Computed values

Calculations on CaCuGeO4·H2O (P21/c) with DFT (r2SCAN) yield an energy above hull (E_hull) of 0.0 meV/atom, an atomisation energy per atom of 4.62 eV/atom and a volumetric mass density of 3.86 g cm⁻³.
Calculations on Sc2HI3 (C2/m) with r2SCAN+rVV10 yield a formation energy per atom of -1.14 eV/atom.
With DFT (r2SCAN), we obtain for MgMn3Rh3P4 (P-6m2) a formation energy per atom of -0.76 eV/atom.
Calculations on Nb2VFe3 (R-3m) with DFT (r2SCAN) yield a formation energy per atom of -0.08 eV/atom.
Calculations on Cs2KVI6 (C2/m) with r2SCAN+U+rVV10 yield an effective electron mass in the b direction of 4.8 m₀, a me* (11° from [100]) of 9.2 m₀ and a conduction-band effective mass at 11° from the normal to the (001) plane of 28 m₀.
With DFT (r2SCAN), we obtain for strontium digermanide (P63mc) an average Bader charge of Sr of 1.35 e and an average Bader charge of Ge of -0.67 e.
Calculations on RhPt (R-3m) with DFT (r2SCAN) yield an electronic density of states at the Fermi level N(EF) of 1.58 per eV per atom.
Calculations on Sc2MnPdC (P4/mmm) with DFT (r2SCAN) yield a perceptual lightness L* of 68, a color coordinate a* of 3, a b* value of 1 and a chroma C* of 3.
With DFT (r2SCAN), we obtain for Li2PuCl6 (P42/mnm) a distance between the nearest lithium and chlorine atoms of 2.55 Å and a distance between the nearest plutonium and chlorine atoms of 2.60 Å.
With DFT (r2SCAN), we obtain for Er2Fe17C3 (R-3m) a bulk elastic modulus of 155 GPa.
Calculations on Zr3MnNi8 (R3m) with DFT (r2SCAN) yield a N_4d(EF) of Zr in states/(eV·Zr atom) of 0.64, a N_3d(EF) of Mn in states/(eV·Mn atom) of 0.29 and a N_3d(EF) of Ni in states/(eV·Ni atom) of 0.40.
Calculations on K2TbErTe4 (P2/m) with r2SCAN+rVV10 shifted to the HSE06 gap yield an index of refraction at 589 nm for light polarized perpendicular to the ab-plane of 2.58, a refractive index at 589 nm for light polarized along a of 2.90 and a refractive index nb at 589 nm of 2.90.